Computed values

Within hybrid DFT (HSE06), V2WC2 (R3m) is found to have a mean atomic volume of 10.3 Å^3/atom.
CdHgSeS (Cc) was studied in MACE-MPA-0+D3(BJ) (machine-learned potential), where its shear modulus (VRH average) equals 11.58 GPa, its isotropic Young's modulus in the Voigt–Reuss–Hill (VRH) scheme equals 32.22 GPa, its maximum phonon frequency at Γ (simulation cell) equals 261.2 cm-1, its ΔH_mix relative to CdHgSe2 (I-42d) and CdHgS2 (I-42d) equals 0.890 meV per atom, its VRH Poisson's ratio equals 0.392 and its longitudinal sound velocity vl (polycrystalline) equals 3.180 km s⁻¹.
Within DFT-PBEsol, Na2Ga2S2TeSe (Pm) is found to have an electron effective mass of 0.67 mₑ.
SrAg2SiS3Se (P1) was studied in DFT (LDA) (remark: doubtful: it includes the strain energy of another functional's geometry), where its ΔEf equals -0.90 eV atom⁻¹.
Cd5S2Se3 (R3m) was studied in hybrid DFT (HSE06), where its computed minimum direct band gap equals 1.539 eV.
RuN2 (Pnnm) (+1.5% strain applied along the [001] axis) was studied in hybrid DFT (HSE06), where its mean atomic volume equals 8.9 Å^3/atom.
Mg2GeO4 (I-42d) was studied in r2SCAN+D3(BJ)-ATM, where its ΔEf equals -2.52 eV atom⁻¹.
Y3Au3Ag3Al2Ga (Imm2) (+2.4% strain applied along the [001] axis) was studied in hybrid DFT (HSE06), where its mean atomic volume equals 19.8 Å^3/atom.